Calculated properties

## rhombohedral GeSiTe$_3$ in R$\bar{3}$, temperature: 300
Boltzmann equation in r²SCAN+rVV10 results
remark: relaxed again to a c axis 10% shorter than its try's
r2SCAN BTE lattice thermal conductivity at 300 K, averaged over x, y and z: 0.86 W m⁻¹ K⁻¹
r2SCAN phonon thermal conductivity κ$_{ph}$ in the direction of poorest heat conduction at 300 K: 0.44 W m⁻¹ K⁻¹
lattice thermal conductivity anisotropy κ$_{max}$/κ$_{min}$ at 300 K (r2SCAN): 2.41
mean fractional phonon linewidth ⟨Γ/ω⟩ at T = 300 K from r²SCAN: 2.0 %
fractional contribution of intermode tunnelling to κ$_{ph}$ at T = 300 K from the phonon Boltzmann equation in r2SCAN: 8.00 %

## Mg4ZnSe5 in Cmc21, temperature: 300
Boltzmann equation in r²SCAN results
r2SCAN BTE lattice thermal conductivity at 300 K, averaged over x, y and z: 12.06 W m⁻¹ K⁻¹
lowest principal lattice thermal conductivity at 300 K from the phonon Boltzmann equation with r2SCAN force constants: 10.34 W m⁻¹ K⁻¹
ratio of largest to smallest principal lattice thermal conductivity at 300 K from the phonon Boltzmann equation at the r²SCAN level: 1.35
mean fractional phonon linewidth ⟨Γ/ω⟩ at T = 300 K from r²SCAN: 0.8 %
fractional contribution of intermode tunnelling to κ$_{ph}$ at T = 300 K from the phonon Boltzmann equation in r2SCAN: 1.84 %

## wurtzite zinc selenide in P6$_3$mc, temperature: 300, grain: 1
Boltzmann equation in r²SCAN results
r2SCAN BTE lattice thermal conductivity at 300 K, averaged over x, y and z: 16.89 W m⁻¹ K⁻¹
lowest principal lattice thermal conductivity at 300 K from the phonon Boltzmann equation with r2SCAN force constants: 16.58 W m⁻¹ K⁻¹
ratio of largest to smallest principal lattice thermal conductivity at 300 K from the phonon Boltzmann equation at the r²SCAN level: 1.06
⟨Γ/ω⟩ (phonon BTE, r2SCAN, 300 K): 0.91 %
fractional contribution of intermode tunnelling to κ$_{ph}$ at T = 300 K from the phonon Boltzmann equation in r2SCAN: 0.31 %
κ$_l$,avg at T = 300 K and grain size d = 1 nm from r²SCAN Boltzmann transport calculations: 0.568 W m⁻¹ K⁻¹
expt.: ZnSe (F-43m): thermal conductivity = 18 W/(m K) (300 K, CVD material)

## orthorhombic Be$_2$MgTe$_3$ in Cmc2$_1$, temperature: 300
Boltzmann equation in r²SCAN results
r2SCAN BTE lattice thermal conductivity at 300 K, averaged over x, y and z: 16.97 W m⁻¹ K⁻¹
lowest principal lattice thermal conductivity at 300 K from the phonon Boltzmann equation with r2SCAN force constants: 15.45 W m⁻¹ K⁻¹
ratio of largest to smallest principal lattice thermal conductivity at 300 K from the phonon Boltzmann equation at the r²SCAN level: 1.19
mean fractional phonon linewidth ⟨Γ/ω⟩ at T = 300 K from r²SCAN: 0.5 %
relative coherence contribution to the lattice thermal conductivity at 300 K (r2SCAN): 0.46 %

## trigonal Al$_2$CS in P$\bar{3}$m1, temperature: 300
Boltzmann equation in r²SCAN+rVV10 results
r2SCAN BTE lattice thermal conductivity at 300 K, averaged over x, y and z: 73.96 W m⁻¹ K⁻¹
lowest principal lattice thermal conductivity at 300 K from the phonon Boltzmann equation with r2SCAN force constants: 3.80 W m⁻¹ K⁻¹
ratio of largest to smallest principal lattice thermal conductivity at 300 K from the phonon Boltzmann equation at the r²SCAN level: 28.70
⟨Γ/ω⟩ (phonon BTE, r2SCAN, 300 K): 0.49 %
fractional contribution of intermode tunnelling to κ$_{ph}$ at T = 300 K from the phonon Boltzmann equation in r2SCAN: 0.11 %

## orthorhombic La$_2$O$_5$Ti, temperature: 300
Boltzmann equation in r²SCAN results
r2SCAN BTE lattice thermal conductivity at 300 K, averaged over x, y and z: 2.77 W m⁻¹ K⁻¹
lowest principal lattice thermal conductivity at 300 K from the phonon Boltzmann equation with r2SCAN force constants: 2.00 W m⁻¹ K⁻¹
ratio of largest to smallest principal lattice thermal conductivity at 300 K from the phonon Boltzmann equation at the r²SCAN level: 2.15
mean fractional phonon linewidth ⟨Γ/ω⟩ at T = 300 K from r²SCAN: 4.5 %
fractional contribution of intermode tunnelling to κ$_{ph}$ at T = 300 K from the phonon Boltzmann equation in r2SCAN: 20.34 %

## monoclinic Cd$_2$Mg$_2$SeTe$_3$ in Cm, temperature: 300
Boltzmann equation in r²SCAN+rVV10 results
r2SCAN BTE lattice thermal conductivity at 300 K, averaged over x, y and z: 3.97 W m⁻¹ K⁻¹
lowest principal lattice thermal conductivity at 300 K from the phonon Boltzmann equation with r2SCAN force constants: 3.38 W m⁻¹ K⁻¹
ratio of largest to smallest principal lattice thermal conductivity at 300 K from the phonon Boltzmann equation at the r²SCAN level: 1.34
average frequency-normalised phonon broadening at 300 K from r2SCAN including dispersion interactions: 1.4 %
relative coherence contribution to the lattice thermal conductivity at 300 K (dispersion-corrected r2SCAN): 1.50 %

## orthorhombic InSbSe in Pnma, temperature: 300
Boltzmann equation in r²SCAN+rVV10 results
r2SCAN BTE lattice thermal conductivity at 300 K, averaged over x, y and z: 3.23 W m⁻¹ K⁻¹
lowest principal lattice thermal conductivity at 300 K from the phonon Boltzmann equation with r2SCAN force constants: 1.36 W m⁻¹ K⁻¹
ratio of largest to smallest principal lattice thermal conductivity at 300 K from the phonon Boltzmann equation at the r²SCAN level: 4.37
⟨Γ/ω⟩ (phonon BTE, r2SCAN, 300 K): 1.27 %
fractional contribution of intermode tunnelling to κ$_{ph}$ at T = 300 K from the phonon Boltzmann equation in r2SCAN: 1.74 %

## Ge3P4 in P-43m
Boltzmann equation in r²SCAN results
r2SCAN BTE lattice thermal conductivity at 300 K, averaged over x, y and z: 24.62 W m⁻¹ K⁻¹
lowest principal lattice thermal conductivity at 300 K from the phonon Boltzmann equation with r2SCAN force constants: 24.62 W m⁻¹ K⁻¹
ratio of largest to smallest principal lattice thermal conductivity at 300 K from the phonon Boltzmann equation at the r²SCAN level: 1.00
⟨Γ/ω⟩ (phonon BTE, r2SCAN, 300 K): 0.28 %
fractional contribution of intermode tunnelling to κ$_{ph}$ at T = 300 K from the phonon Boltzmann equation in r2SCAN: 0.47 %

## monoclinic In$_2$Mg$_3$S$_6$ in C2/m, temperature: 300, grain: 20
Boltzmann equation in r²SCAN results
r2SCAN BTE lattice thermal conductivity at 300 K, averaged over x, y and z: 1.79 W m⁻¹ K⁻¹
lowest principal lattice thermal conductivity at 300 K from the phonon Boltzmann equation with r2SCAN force constants: 1.49 W m⁻¹ K⁻¹
ratio of largest to smallest principal lattice thermal conductivity at 300 K from the phonon Boltzmann equation at the r²SCAN level: 1.45
⟨Γ/ω⟩ (phonon BTE, r2SCAN, 300 K): 4.98 %
fractional contribution of intermode tunnelling to κ$_{ph}$ at T = 300 K from the phonon Boltzmann equation in r2SCAN: 20.10 %
direction-averaged κ$_L$ (r2SCAN, 300 K, 20 nm grains): 1.07 W m⁻¹ K⁻¹

## Mg3ZnTe4 in I-42m, temperature: 300
Boltzmann equation in r²SCAN results
r2SCAN BTE lattice thermal conductivity at 300 K, averaged over x, y and z: 12.09 W m⁻¹ K⁻¹
r2SCAN phonon thermal conductivity κ$_{ph}$ in the direction of poorest heat conduction at 300 K: 11.99 W m⁻¹ K⁻¹
ratio of largest to smallest principal lattice thermal conductivity at 300 K from the phonon Boltzmann equation at the r²SCAN level: 1.01
⟨Γ/ω⟩ (phonon BTE, r2SCAN, 300 K): 0.90 %
fractional contribution of intermode tunnelling to κ$_{ph}$ at T = 300 K from the phonon Boltzmann equation in r2SCAN: 0.73 %

## wurtzite magnesium telluride, temperature: 300
Boltzmann equation in r²SCAN results
r2SCAN BTE lattice thermal conductivity at 300 K, averaged over x, y and z: 16.21 W m⁻¹ K⁻¹
lowest principal lattice thermal conductivity at 300 K from the phonon Boltzmann equation with r2SCAN force constants: 15.09 W m⁻¹ K⁻¹
ratio of largest to smallest principal lattice thermal conductivity at 300 K from the phonon Boltzmann equation at the r²SCAN level: 1.22
⟨Γ/ω⟩ (phonon BTE, r2SCAN, 300 K): 0.86 %
fractional contribution of intermode tunnelling to κ$_{ph}$ at T = 300 K from the phonon Boltzmann equation in r2SCAN: 0.18 %

## orthorhombic HgMg$_2$Se$_5$Zn$_2$ in Cmc2$_1$, temperature: 300
Boltzmann equation in r²SCAN+rVV10 results
r2SCAN BTE lattice thermal conductivity at 300 K, averaged over x, y and z: 1.91 W m⁻¹ K⁻¹
lowest principal lattice thermal conductivity at 300 K from the phonon Boltzmann equation with r2SCAN force constants: 1.36 W m⁻¹ K⁻¹
ratio of largest to smallest principal lattice thermal conductivity at 300 K from the phonon Boltzmann equation at the r²SCAN level: 1.97
⟨Γ/ω⟩ (phonon BTE, r2SCAN, 300 K): 2.08 %
fractional contribution of intermode tunnelling to κ$_{ph}$ at T = 300 K from the phonon Boltzmann equation in r2SCAN: 8.25 %

## CdGaPS in P3m1, temperature: 300
Boltzmann equation in r²SCAN results
r2SCAN BTE lattice thermal conductivity at 300 K, averaged over x, y and z: 20.09 W m⁻¹ K⁻¹
r2SCAN phonon thermal conductivity κ$_{ph}$ in the direction of poorest heat conduction at 300 K: 18.0 W m⁻¹ K⁻¹
ratio of largest to smallest principal lattice thermal conductivity at 300 K from the phonon Boltzmann equation at the r²SCAN level: 1.19
⟨Γ/ω⟩ (phonon BTE, r2SCAN, 300 K): 0.80 %
fractional contribution of intermode tunnelling to κ$_{ph}$ at T = 300 K from the phonon Boltzmann equation in r2SCAN: 0.00 %

## orthorhombic S$_2$Sc$_2$Se in Fddd, temperature: 300
Boltzmann equation in r²SCAN results
r2SCAN BTE lattice thermal conductivity at 300 K, averaged over x, y and z: 5.06 W m⁻¹ K⁻¹
lowest principal lattice thermal conductivity at 300 K from the phonon Boltzmann equation with r2SCAN force constants: 4.74 W m⁻¹ K⁻¹
ratio of largest to smallest principal lattice thermal conductivity at 300 K from the phonon Boltzmann equation at the r²SCAN level: 1.13
mean fractional phonon linewidth ⟨Γ/ω⟩ at T = 300 K from r²SCAN: 1.2 %
relative coherence contribution to the lattice thermal conductivity at 300 K (r2SCAN): 6.42 %

## tetragonal BeCu$_2$SiTe$_4$ in I$\bar{4}$, temperature: 300, grain: 20
Boltzmann equation in r²SCAN+rVV10 results
r2SCAN BTE lattice thermal conductivity at 300 K, averaged over x, y and z: 12.51 W m⁻¹ K⁻¹
lowest principal lattice thermal conductivity at 300 K from the phonon Boltzmann equation with r2SCAN force constants: 12.34 W m⁻¹ K⁻¹
ratio of largest to smallest principal lattice thermal conductivity at 300 K from the phonon Boltzmann equation at the r²SCAN level: 1.02
⟨Γ/ω⟩ (phonon BTE, r2SCAN, 300 K): 0.87 %
fractional contribution of intermode tunnelling to κ$_{ph}$ at T = 300 K from the phonon Boltzmann equation in r2SCAN: 0.42 %
average κ$_{lat}$ (r2SCAN+vdW, 300 K, grain size 20 nm): 2.27 W m⁻¹ K⁻¹

## rhombohedral bismuth telluride, temperature: 300, grain: 50
Boltzmann equation in r²SCAN+rVV10 results
r2SCAN BTE lattice thermal conductivity at 300 K, averaged over x, y and z: 1.72 W m⁻¹ K⁻¹
lowest principal lattice thermal conductivity at 300 K from the phonon Boltzmann equation with r2SCAN force constants: 0.75 W m⁻¹ K⁻¹
ratio of largest to smallest principal lattice thermal conductivity at 300 K from the phonon Boltzmann equation at the r²SCAN level: 2.93
⟨Γ/ω⟩ (phonon BTE, r2SCAN, 300 K): 2.10 %
fractional contribution of intermode tunnelling to κ$_{ph}$ at T = 300 K from the phonon Boltzmann equation in r2SCAN: 4.99 %
direction-averaged κ$_L$ (r2SCAN, 300 K, 50 nm grains): 1.1 W m⁻¹ K⁻¹
expt.: thermal conductivity = 1.5 W/(m K)

## rhombohedral Bi$_{10}$Se$_3$ in R$\bar{3}$m
Boltzmann equation in r²SCAN+D4 results
remark: without scattering by electrons; metallic, and in good metals electrons carry most of the heat; the lattice part leaves out scattering by electrons, so may be too high
r2SCAN BTE lattice thermal conductivity at 300 K, averaged over x, y and z: 1.24 W m⁻¹ K⁻¹